When Cu in solid solution in ruthenium monoaluminide (RuAl) [Pm-3m] (chemical potentials bounded by the elemental phases or spontaneous vacancy formation, competing compounds not considered) is calculated with r2SCAN (remark: this method missed its lab check; this route is in doubt), the equilibrium activation energy of diffusion by Ru vacancies, from its most stable site (Ru-rich) is 3.92 eV, the equilibrium activation energy of diffusion by Al vacancies, from its most stable site (Ru-rich) is 6.34 eV, the equilibrium activation energy of diffusion by Ru vacancies, from its most stable site (Al-rich) is 2.50 eV and the equilibrium activation energy of diffusion by Al vacancies, from its most stable site (Al-rich) is 10.60 eV.